First-principles data

1. NaCu3S8 in R-3: r2SCAN, for the best-conducting or the mean polarisation first plasmon energy E_p (best-conducting or mean polarisation) 1.92 eV
2. YInSn2 in P4/mmm: r²SCAN formation energy from the elements -0.46 eV per atom